Calculated properties

a free-standing (111) film of 5 cation layers cut from monoclinic (P21/c) ZrO2, with 1 NH3 taken up on each face per 49 Å² cell | PBEsol on r²SCAN+rVV10 geometries (remark: not checked against measurements; sensitive to the arrangement of H) | unsigned vacuum potential jump ΔV_vac between opposite faces 0.00 eV
free-standing (-111) slab of monoclinic (P21/c) HfO2 with 5 cation layers, with 2 × (O replaced by NH) on each face per 44 Å² cell | LDA on r²SCAN+rVV10 geometries (remark: not checked against measurements; sensitive to the arrangement of H) | unsigned vacuum potential jump ΔV_vac between opposite faces 0.00 eV
free-standing (-101) slab of monoclinic (P21/c) Hf0.5Zr0.5O2 with 8 cation layers, Hf and Zr in alternate planes, with 1 HF taken up on each face per 35 Å² cell | LDA on r²SCAN+rVV10 geometries (remark: not checked against measurements; sensitive to the arrangement of H) | unsigned vacuum potential jump ΔV_vac between opposite faces 0.00 eV